DFT results

formula & case & functional & remark & average O 1s binding energy shift of 24 sites with respect to the O average in the defect-free film [eV] & O 1s core-level shift (CLS) from the mean O 1s BE of the defect-free film, minimum across 24 sites [eV] & O 1s binding energy minus its mean over O atoms in the defect-free film, highest of 24 sites [eV] & chemical shift of the O 1s binding energy with respect to its average in the defect-free film, averaged over the 5 O atoms bound to 1 Ga and 2 Zn [eV] & average O 1s chemical shift for oxygen bonded to 1 In, 1 Ga and 1 Zn (6 sites, relative to the mean oxygen binding energy in the defect-free film) [eV] \\
\hline
low-density amorphous InGaZnO$_4$ (5.24 g/cm³) & O atom (of those within 4 Å) whose 1s level changes most at an O vacancy holding one H (charge +1) & LAK ΔSCF on r2SCAN geometries & not checked against measurements; a learned potential made the glass; without the cell's charged background, about 0.2 eV higher per unit of positive charge; some sites aren't minima in HSE06; some sites include a lasting rearrangement of the glass & 0.22 & -0.92 & 1.03 & 0.27 & 0.23 \\